DFT results

compound, space group, system, theory, result
RuNi2Cu2(0001) slab, "R-3m, no. 166", 10.2 Å film, DFT-r2SCAN, density of states within about 0.2 eV of the Fermi level 0.785 states/eV per atom
In2Po5, "C2/m, no. 12", "2D sheet, 1 layer", DFT (LDA), hole mass (harmonic mean over directions) 0.941 m_e